According to r2SCAN+rVV10, C10H13BrN2O4 [P21, monoclinic] has a calculated band gap of 2.25 eV. According to HSE, FeRaAtO6 [P312, trigonal] has a calculated band gap of 1.90 eV. According to HSE, NpCr2K2S6 [C2/m, monoclinic] has a calculated band gap of 2.38 eV. At the r²SCAN level, Na4Ga3Ge3O12(BH4) [P-43n] shows a calculated band gap of 4.37 eV. At the HSE level, OsBrCl6 [C2/c, monoclinic] shows a calculated band gap of 1.76 eV. At the HSE level, SnPdBa [P21/c, monoclinic] shows a calculated band gap of 0.00 eV. According to r²SCAN, AlLi3Sb2 [Ibam, orthorhombic] has a calculated band gap of 0.40 eV. At the HSE level, Rb2ScSi4O10F [P21/m] shows a calculated band gap of 6.86 eV. According to r2SCAN+U, Ba2FePtO6 [R-3m] has a calculated band gap of 0.00 eV. According to r²SCAN, PdRh2Ni [P4/mmm, tetragonal] has a calculated band gap of 0.00 eV. At the r²SCAN level, NiTlIO6 [P312, trigonal] shows a calculated band gap of 0.00 eV. According to HSE, FrClF4 [Immm, orthorhombic] has a calculated band gap of 5.53 eV.